DFT results

We ran transition-state theory on r2SCAN+rVV10 on the reaction O-H* + O-GeH3* → (O)2GeH2* + H2 (later ligand exchange; following O-H* + Ge2H6 → O-GeH3* + GeH4; the grafted Ge is bonded to one O of the surface; GeH3 = germyl) on a-SiO$_2$ with 4.1 OH/nm² (surface cell area 1.45 nm²) (remark: this method missed its lab check on barriers; may be largely strain; one patch of a glass that a learned potential made) and found that its decadic logarithm of the kinetic constant for passing over the barrier, k in s⁻¹, at 100 °C is -14.1, its decadic logarithm of the kinetic constant for passing over the barrier, k in s⁻¹, at 200 °C is -8.7, its decadic logarithm of the kinetic constant for passing over the barrier, k in s⁻¹, at 300 °C is -5.2 and its decadic logarithm of the kinetic constant for passing over the barrier, k in s⁻¹, at 400 °C is -2.7.